## free-standing HfO2 slab (parent phase: monoclinic P21/c, orientation: (011), cation layers: 8), H2O uptake: 4 per 37 Å² per face
PBEsol on r²SCAN+rVV10 geometries results
remark: not checked against measurements
relative energy (references: bulk monoclinic P21/c and free H2O, 0 K): -176.4 meV per cation